Calculated properties

| Formula | Space group | System | Theory | Remark | Result |
|---|---|---|---|---|---|
| LuNi0.75Cr0.25O3 | P21/c | random alloy | HSE06 | - | computed electronic band gap 1.1 eV |
| Fe2CoAl | Immm | (011) surface, ending in half a plane of Al over Fe | r2SCAN | - | half the trace of the surface stress tensor (tensile positive) 2.4 N/m |
| cubic diamond (carbon) | - | O-vacancy complex (O_C–V_C) | r2SCAN | - | (+2/+1) defect level above the top of the valence band -0.05 eV; (+1/0) defect level above the top of the valence band 1.29 eV; (0/-1) defect level above the top of the valence band 2.34 eV; (-1/-2) defect level above the top of the valence band 4.31 eV |
| (311) thiospinel CoRh2S4 surface | Fd-3m | Rh termination above 3 S, from the bulk band edges | HSE06 | - | valence band maximum below the vacuum level 5.9 eV |
| (10-11) hcp silver surface | P6_3/mmc | Ag termination above Ag | r2SCAN | - | outward displacement of the outermost Ag atoms relative to the slab centre -0.07 angstrom |
| hexagonal LiTaO2 | P6_3/mmc | interstitial H (H_i) | DD-RSH-CAM | - | (+1/-1) defect level above the top of the valence band 1.93 eV; (+1/-1) defect level below the bottom of the conduction band 1.02 eV |
| tetragonal LaPuO2Br2 | P4mm | - | r2SCAN+rVV10 | - | total magnetic moment per atom 0.8 μB/atom |
| MnGa2Se4 | I-4 | (100) surface, ending in half a plane of Se over MnGa2 | r2SCAN | - | specific surface energy 0.5 J/m² |
| monoclinic zirconia | - | C at the O position complexed with Sr at the Zr position (C_O–Sr_Zr) | HSE06 | - | metastable (+3/+2) defect level above the top of the valence band 2.16 eV; metastable (+3/+2) defect level below the bottom of the conduction band 3.04 eV; metastable (+2/+1) defect level above the top of the valence band 3.29 eV; metastable (+2/+1) defect level below the bottom of the conduction band 1.92 eV; metastable (+1/0) defect level above the top of the valence band 3.21 eV; metastable (+1/0) defect level below the bottom of the conduction band 2.00 eV |
| tetragonal InAsS4 | I-4 | Mo at the As position (Mo_As), at the defect's most favorable μ limit | r2SCAN+rVV10 with HSE06 band edges | - | formation energy in the +1 charge state with the Fermi level at the valence band maximum 0.28 eV; formation energy in the 0 charge state with the Fermi level at the valence band maximum 1.69 eV; formation energy in the -1 charge state with the Fermi level at the valence band maximum 4.13 eV |
| 2H-tungsten diselenide | - | Mg at the W position (Mg_W), at the defect's most favorable μ limit | r2SCAN+rVV10 with HSE06 band edges | further charges may be stable | defect formation energy with EF halfway between the VBM and CBM 3.12 eV |
| γ-silicon nitride | - | Ti at the Si position (Ti_Si), 8a position (0.12, 0.12, 0.12), optimal growth conditions for forming this defect | r2SCAN with HSE06 band edges | - | defect formation energy with EF halfway between the VBM and CBM 1.95 eV |
| (001) orthorhombic Ta4SiC2 surface | Cmcm | a half layer of TaSi termination above Ta | r2SCAN | - | half the trace of the surface stress tensor (tensile positive) 2.8 N/m |
| tetragonal Al2TeSe2 | I4_1md | N at the Se position (N_Se) | r2SCAN+rVV10 with HSE06 band edges | further charges may be stable | (0/-1) defect level above the top of the valence band 0.69 eV; (0/-1) defect level below the bottom of the conduction band 2.60 eV |
| (100) monoclinic Zr2SeS3 surface | C2/m | Se termination above 3 S, from the bulk band edges | r2SCAN+rVV10 | - | electron affinity 5.5 eV |
| 4H-silicon carbide | P6_3mc | interstitial C (C_i), at the defect's most favorable μ limit | r2SCAN with HSE06 band edges | - | formation energy in the +2 charge state with the Fermi level at the valence band maximum 3.73 eV; formation energy in the +1 charge state with the Fermi level at the valence band maximum 4.83 eV; formation energy in the 0 charge state with the Fermi level at the valence band maximum 6.43 eV; formation energy in the -1 charge state with the Fermi level at the valence band maximum 9.19 eV; formation energy in the -2 charge state with the Fermi level at the valence band maximum 12.03 eV |